Calculated properties

Compound & Space group & System & Functional & Result \\
\hline
Mg$_{4}$RbSb$_{3}$ & R$\bar{3}$m & neutral $\mathrm{Rb_{i}}$ center, simulation box of 32 atoms & hybrid DFT (HSE06) & calculated largest eigenvalue gap in the neighborhood of the Fermi level 1.050 eV; calculated occupied-unoccupied gap 0.000 eV \\
ZnGdAsO & P4/nmm & neutral $\mathrm{As_{Gd}}$ center, simulation box of 32 atoms & hybrid DFT (HSE06) & calculated largest eigenvalue gap in the neighborhood of the Fermi level 1.646 eV; calculated occupied-unoccupied gap 1.646 eV; cell spin magnetic moment 49 Bohr magnetons; largest on-site spin moment 6.941 Bohr magnetons \\
In$_{2}$B$_{4}$SbAs$_{5}$ & Cm & - & hybrid DFT (HSE06) & density of states within about 0.4 eV of the Fermi energy 0.216 states/eV per atom \\
Sr2ZnPBi & P21/m & (010) surface, 4.5 Å film & hybrid DFT (HSE06) & γ$_{surf}$ 0.66 J m⁻² \\